{"formula": "Hg2Mg2S3Se", "sg": "No. 160", "case": "under biaxial strain of -2% in the (11-20) plane", "xc": "PBEsol", "elastic strain energy [meV atom⁻¹]": 4.812, "mean in-plane stress σ∥ (positive = tensile) [GPa]": -1.542}